First-principles data

## AgHTe in P2₁/m
HSE06 results
remark: doubtful: it relaxed to a cell whose proportions differ from the given one's by over 8%
atomic volume: 24.7 Å3/atom

## Ir₂HfY in P4/mmm
PBEsol results
calculated density: 14.82 g/cm^3
mean distance to the closest neighbouring atom: 2.827 Å
lattice parameter a: 3.190 Å
cell length c: 7.179 Å
average distance from the Y site to its 14 nearest neighbors: 3.141 Å

## Hg₂ZnAgMg₂ in C2/m
PBEsol results
K0: 70 GPa

## Be₂MgSb₂ in P-3m1
PET-OMat-S (machine-learned potential) results
remark: without LO-TO splitting
top zone-centre optical mode: 407 1/cm

## ordered W₀.₅Mo₀.₅Pt in P4/mmm
LDA results
remark: without LO-TO splitting
top zone-centre optical mode: 226 1/cm

## AlZr₆O in R-3
PBEsol results
atomic volume: 19.2 Å3/atom

## SnSc₂MgO₆ in R3, external pressure of 8 GPa
SCAN+rVV10 results
atomic volume: 11.0 Å3/atom

## SnPbCl4 in P-1
HSE06 results
theoretical smallest valence-to-conduction band gap at the same k-point: 3.959 eV

## ordered Al₀.₂₅Ga₀.₇₅As₀.₂₅Sb₀.₇₅ in Pmm2
optB88-vdW results
atomic volume: 28.2 Å3/atom

## Y₂SbTe in R3m
r2SCAN results
basal-plane resistivity due to electron-phonon scattering at 300 K: 47.75 μΩ cm
c-axis resistivity due to electron-phonon scattering at 300 K: 176.2 μΩ cm
EPC constant λ: 0.423
mean free path of electrons at 300 K: 4.054 nm

## In₂SSe₂ in I4₁md
TASK results
me*: 0.33 mₑ

## MgNiTh2N4 in Pmm2
HSE06 results
remark: doubtful
theoretical smallest valence-to-conduction band gap at the same k-point: 0.850 eV

## Be2ZnHgS4 in P-42m, +1% biaxial strain in the (001) plane
LDA results
atomic volume: 17.5 Å3/atom

## InAuZr in F-43m
r2SCAN results
remark: without LO-TO splitting
top zone-centre optical mode: 175 1/cm

## InK₂Cl₅ in C2
r2SCAN+D4 results
softest optical mode frequency at q = 0 (negative if unstable): 54.47 1/cm
average high-frequency dielectric constant: 2.328
direction-averaged n(0): 1.526

## rhombohedral Bi in R-3m, -1.5% uniaxial strain along [1-100]
r2SCAN+rVV10 results
N(E) within ~0.2 eV of EF: 0.070 states/eV per atom
energy difference ΔE with respect to the unstrained lattice: 1.149 meV/atom
applied uniaxial stress (σ > 0 for tension): -0.709 GPa

## Ti₂As in P4/nmm
HSE06 results
enthalpy of formation: -0.95 eV per atom

## ordered In₀.₅Ga₀.₅Te in P3m1
r2SCAN+D3(BJ) results
atomic volume: 33.1 Å3/atom

## Ta3Mg in P4/mmm, on the lattice of Ta3In
PBEsol results
N(E) within ~0.2 eV of EF: 0.800 states/eV per atom
mean magnitude of the group velocity on the Fermi surface: 3.867 10⁵ m/s

## In₂ZrSi in I4/mmm
SCAN+rVV10 results
enthalpy of formation: -0.28 eV per atom

## NiZrGe in P6₃mc
PET-OMat-S (machine-learned potential) results
softest optical mode frequency at q = 0 (negative if unstable): 133.4 1/cm

## Y₂SiMoO₈ in I-4, +2.4% (001) biaxial strain, out-of-plane dimension fixed
HSE06 results
theoretical smallest valence-to-conduction band gap at the same k-point: 3.728 eV

## Ag₂CuSr₃As₃ in R32, external pressure of 2 GPa
r2SCAN results
lattice parameter a: 7.553 Å
cell length c: 12.89 Å
calculated density: 6.001 g/cm^3
mean distance to the closest neighbouring atom: 2.719 Å
minimum first-shell distance around Ag: 2.585 Å
longest Ag–neighbour distance in the first coordination sphere: 2.585 Å

## NaLa2TaS3O3 in Pc
r2SCAN results
calculated density: 5.299 g/cm^3
mean distance to the closest neighbouring atom: 2.254 Å
lattice parameter a: 6.149 Å
b lattice parameter: 7.089 Å
cell length c: 10.72 Å
angle β between the conventional lattice vectors a and c: 122.9 °

## ZnAg₂SiS₂Se₂ in Fmm2
MACE-MPA-0 (machine-learned potential) results
enthalpy of formation: -0.42 eV per atom

## VMoS₂Se₂ in P3m1, external pressure of 3 GPa
rVV10 results
theoretical band gap: 0.00 eV

## GaRu₂V in Fm-3m
MS-PBEl results
theoretical band gap: 0.00 eV

## Si₃GeSn₂ in P3m1, -2.25% biaxial strain parallel to (0001)
LDA results
remark: doubtful: the gap is so narrow that the bands may be crossed or inverted
theoretical band gap: 0.05 eV

## MoTi₃Si₂Ge₂ in Pmm2
LDA results
enthalpy of formation: -0.45 eV per atom

## ordered Sr₂Sb₀.₅As₀.₅ in P4/mmm
r2SCAN results
lattice parameter a: 5.383 Å
cell length c: 7.655 Å
calculated density: 4.096 g/cm^3
mean distance to the closest neighbouring atom: 3.265 Å

## Ag₂MgSiS₄ in P-42m
PBEsol results
elastic Debye temperature θD: 265.1 K

## InZn₃ScO₆ in R3m
PET-MAD-S 1.6+D3(BJ) (machine-learned potential) results
remark: without LO-TO splitting
top zone-centre optical mode: 751 1/cm